a vacuum-separated Hf0.5Zr0.5O2 (101) slab containing 8 cation planes and constructed from the non-centrosymmetric orthorhombic structure (space group Pca2_1) (polarization along the c axis, alternating Hf/Zr layers, coverage of 1 H2O per 37 Å² on each surface) was studied in r2SCAN+rVV10 (remark: not checked against measurements; it may have no barrier to the lower form; only metastable), where its (d_1,2 − d_bulk)/d_bulk for cation planes numbered from the +P face equals -17.2 %, its (d_2,3 − d_bulk)/d_bulk for cation planes numbered from the +P face equals 7.1 %, its (d_3,4 − d_bulk)/d_bulk for cation planes numbered from the +P face equals -1.6 %, its (d_4,5 − d_bulk)/d_bulk for cation planes numbered from the +P face equals 2.1 %, its (d_5,6 − d_bulk)/d_bulk for cation planes numbered from the +P face equals 1.1 % and its (d_6,7 − d_bulk)/d_bulk for cation planes numbered from the +P face equals 4.7 %.

Within r2SCAN+rVV10, a free-standing ZrO2 slab (parent phase: monoclinic P21/c, orientation: (-111), cation layers: 5) (per face and per 44 Å² cell: 4 O exchanged, each for 2 F) (remark: not checked against measurements) is found to have an expansion (+) or contraction (−) of the 1–2 cation layer spacing relative to bulk (numbering starts at the outermost layer, both faces averaged) of 5.2 % and an expansion (+) or contraction (−) of the 2–3 cation layer spacing relative to bulk (numbering starts at the outermost layer, both faces averaged) of 0.1 %.

a vacuum-separated HfO2 (011) slab containing 8 cation planes and constructed from the non-centrosymmetric orthorhombic structure (space group Pca2_1) (polar axis c, in-plane lattice relaxed, with areas as cut, with 1 × (OH⁻ added on the positive face and H⁺ added on the negative face) per 37 Å² cell) was studied in r2SCAN+rVV10 (remark: not checked against measurements), where its (d_1,2 − d_bulk)/d_bulk for cation planes numbered from the +P face equals -22.1 %, its (d_2,3 − d_bulk)/d_bulk for cation planes numbered from the +P face equals 11.7 %, its (d_3,4 − d_bulk)/d_bulk for cation planes numbered from the +P face equals -2.0 %, its (d_4,5 − d_bulk)/d_bulk for cation planes numbered from the +P face equals 3.0 %, its (d_5,6 − d_bulk)/d_bulk for cation planes numbered from the +P face equals -1.2 % and its (d_6,7 − d_bulk)/d_bulk for cation planes numbered from the +P face equals 5.3 %.